{"compound": "tetragonal MnPd₄Cu₄", "space_group": "I4/mmm, tetragonal", "system": "(1 1 0) surface plane, film 11.1 angstroms in thickness", "method": "r2SCAN", "remark": "doubtful: it includes the strain energy of another functional's geometry", "surface energy [J/m2]": 1.6}
{"compound": "hexagonal Y₃NiIn₃Sn₂", "space_group": "P6̄2m, hexagonal", "system": "(101̄0) surface plane, film 6.5 angstroms in thickness", "method": "PBEsol", "surface energy [J/m2]": 0.9}
{"compound": "tetragonal Sc₂MoMn", "space_group": "P4mm, tetragonal", "system": "(1 1 0) surface plane, film 4.3 angstroms in thickness", "method": "HSE06", "remark": "doubtful: it includes the strain energy of another functional's geometry", "surface energy [J/m2]": 1.8}
{"compound": "trigonal WTiSi₂C₄", "space_group": "P3m1, trigonal", "system": "(112̄0) surface plane, film 7.9 angstroms in thickness", "method": "HSE06", "remark": "doubtful: it includes the strain energy of another functional's geometry", "surface energy [J/m2]": 2.2}
{"compound": "Na2CrO4", "space_group": "I-42m", "system": "(100) surface, 5.5 Å film", "method": "PET-OMat-S (machine-learned potential)", "surface energy [J/m2]": 0.2}
{"compound": "rhombohedral potassium lanthanum sulfide", "space_group": "R3̄m, rhombohedral", "system": "(112̄0) surface plane, film 4.2 angstroms in thickness", "method": "r2SCAN+D3(BJ)-ATM", "surface energy [J/m2]": 0.7}
{"compound": "orthorhombic NaCa₃Bi₂H", "space_group": "Immm, orthorhombic", "system": "(1 0 0) surface plane, film 6.9 angstroms in thickness", "method": "PET-OMAD-S (machine-learned potential)", "surface energy [J/m2]": 0.8}
{"compound": "orthorhombic MoFe₂B₄", "space_group": "Immm, orthorhombic", "system": "(0 0 1) surface plane, film 6.3 angstroms in thickness", "method": "PET-OMat-S (machine-learned potential)", "surface energy [J/m2]": 2.4}
{"compound": "tetragonal Ba₂CoN₂", "space_group": "I4/mmm, tetragonal", "system": "(0 0 1) surface plane, film 6.3 angstroms in thickness", "method": "HSE06", "remark": "doubtful: it includes the strain energy of another functional's geometry", "surface energy [J/m2]": 0.3}
{"compound": "monoclinic TlInF₃", "space_group": "C2/m, monoclinic", "system": "(0 1 0) surface plane, film 8.7 angstroms in thickness", "method": "r2SCAN+SOC", "remark": "doubtful: it includes the strain energy of another functional's geometry", "surface energy [J/m2]": 0.3}
{"compound": "rhombohedral Ba₂CaBiO₆", "space_group": "R3̄, rhombohedral", "system": "(112̄0) surface plane, film 9.2 angstroms in thickness", "method": "HSE06", "remark": "doubtful: it includes the strain energy of another functional's geometry", "surface energy [J/m2]": 0.8}
{"compound": "Cu2InSe2S", "space_group": "Cc", "system": "(010) surface, 11.7 Å film", "method": "HSE06", "remark": "doubtful: it includes the strain energy of another functional's geometry", "surface energy [J/m2]": 0.4}
{"compound": "orthorhombic potassium peroxide", "space_group": "Cmce, orthorhombic", "system": "(1 1 0) surface plane, film 4.8 angstroms in thickness", "method": "MACE-MPA-0+D3(BJ) (machine-learned potential)", "surface energy [J/m2]": 0.4}
{"compound": "cubic TaCoCuAl", "space_group": "F4̄3m, cubic", "system": "(1 1 0) surface plane, film 6.3 angstroms in thickness", "method": "PBEsol", "surface energy [J/m2]": 2.3}
{"compound": "Ir2Rh", "space_group": "Immm", "system": "(001) surface, 16.2 Å film", "method": "optB86b-vdW", "remark": "doubtful: it includes the strain energy of another functional's geometry", "surface energy [J/m2]": 3.6}
{"compound": "KCaAs", "space_group": "P4/nmm", "system": "(100) surface, 10.1 Å film", "method": "r2SCAN", "surface energy [J/m2]": 0.5}
{"compound": "AuAg", "space_group": "Pmma", "system": "(001) surface, 15.0 Å film", "method": "HSE06", "remark": "doubtful: it includes the strain energy of another functional's geometry", "surface energy [J/m2]": 0.8}
{"compound": "RbCO2", "space_group": "Pbam", "system": "(010) surface, 5.6 Å film", "method": "LDA", "remark": "doubtful: it includes the strain energy of another functional's geometry", "surface energy [J/m2]": 1.5}
{"compound": "tetragonal RbCaSb", "space_group": "P4/nmm, tetragonal", "system": "(1 0 0) surface plane, film 16.0 angstroms in thickness", "method": "vdW-DF3-opt2", "remark": "doubtful: it includes the strain energy of another functional's geometry", "surface energy [J/m2]": 0.5}
{"compound": "alpha-BaCu₂S₂", "system": "(0 0 1) surface plane, film 20.4 angstroms in thickness", "method": "r2SCAN", "surface energy [J/m2]": 0.7}
{"compound": "tetragonal Ta₄AlGe", "space_group": "I422, tetragonal", "system": "(1 0 0) surface plane, film 12.5 angstroms in thickness", "method": "PET-OMAD-S (machine-learned potential)", "surface energy [J/m2]": 2.7}
{"compound": "tetragonal LaRuIrP₂", "space_group": "P4/nmm, tetragonal", "system": "(1 0 0) surface plane, film 6.3 angstroms in thickness", "method": "r2SCAN", "surface energy [J/m2]": 1.5}
{"compound": "tetragonal Pt₈Ni", "space_group": "I4/mmm, tetragonal", "system": "(1 0 0) surface plane, film 16.5 angstroms in thickness", "method": "HSE06", "remark": "doubtful: it includes the strain energy of another functional's geometry", "surface energy [J/m2]": 1.8}
{"compound": "D024 ZrPd3", "space_group": "P63/mmc", "system": "(0001) surface, 11.5 Å film", "method": "EAM (force field)", "surface energy [J/m2]": 1.6}